DFT results

At the GGA-PBEsol level, ordered Ba0.5Sr0.5HfO3 (P4/mmm, tetragonal) (uniaxial strain ∥ [110]: +1.2%) (remark: doubtful) shows a harmonic average of the effective mass of holes over crystal directions of 1.183 m0.